DFT results

BiTi₂Sc₂Sb (#107), neutral Sc_Bi defect, 30-atom cell, from the pure elements; r2SCAN+rVV10 (remark: doubtful: it includes the strain energy of another functional's geometry); defect formation energy: 3.13 eV
ZnNiCoZr (#216), neutral Co_Ni defect, 32-atom cell, from the pure elements; HSE06 (remark: doubtful: it includes the strain energy of another functional's geometry); defect formation energy: -5.92 eV
C15 Co₂Zr, neutral Vac_Co defect, 24-atom cell, Co-rich; WC (remark: doubtful: it includes the strain energy of another functional's geometry); defect formation energy: 2.54 eV
Al₂GaY₈ (#2), neutral Yᵢ defect, 33-atom cell, from the pure elements; PBEsol; defect formation energy: 1.63 eV
AlLuMgO₄ (#160), neutral Vac_O defect (next to 1 Al and 3 Mg), 28-atom cell, from the pure elements; PBEsol; defect formation energy: 6.34 eV
MgCa₄Se₅ (#166), neutral Vac_Ca defect (site 1 of 2), 30-atom cell, from the pure elements; vdW-DF2 (remark: doubtful: it includes the strain energy of another functional's geometry); defect formation energy: 6.27 eV
Zn₄TiZr₅ (#123), neutral Vac_Zn defect (site 1 of 2), 40-atom cell, from the pure elements; r2SCAN; defect formation energy: 1.83 eV
Cu₂Zr₂GeSiSb₂ (#115), neutral Vac_Si defect, 32-atom cell, from the pure elements; r2SCAN; defect formation energy: 1.53 eV
W₆NbTa₅ (#71), neutral Vac_W defect (next to 1 Nb and 7 Ta), 24-atom cell, from the pure elements; r2SCAN+SOC (remark: doubtful: it includes the strain energy of another functional's geometry); defect formation energy: 3.35 eV
SnZn₅Ca₆ (#71), neutral Cᵢ defect, 24-atom cell, from the pure elements; r2SCAN+D3(BJ)-ATM; defect formation energy: 0.86 eV
Al₂CoFe (#123), neutral Co_Al defect, under +2.25% of biaxial strain in the (001) plane, 32-atom cell, from the pure elements; r2SCAN (remark: doubtful: it includes the strain energy of another functional's geometry); defect formation energy: 0.91 eV
AgNiLa₂ (#11), neutral Vac_Ag defect, 32-atom cell, from the pure elements; SG4 (remark: doubtful: it includes the strain energy of another functional's geometry); defect formation energy: 0.91 eV
Co2NiAl3 (P3m1), neutral Co-on-Ni antisite, 54-atom cell, from the pure elements; BEEF-vdW (remark: doubtful: it includes the strain energy of another functional's geometry); defect formation energy: 0.34 eV
Zr3InB (Pm-3m), neutral B vacancy, 35-atom cell, from the pure elements; LDA (remark: doubtful: it includes the strain energy of another functional's geometry); defect formation energy: 1.89 eV
Al₂GaNiRh₂Ti₃ (#38), neutral Vac_Ti defect (site 2 of 2), 27-atom cell, from the pure elements; r2SCAN; defect formation energy: 3.21 eV
InSc₂YN₄ (#10), neutral Vac_N defect (next to 2 In, 3 Sc and 1 Y), 32-atom cell, from the pure elements; PET-OMat-S (machine-learned potential); defect formation energy: 2.10 eV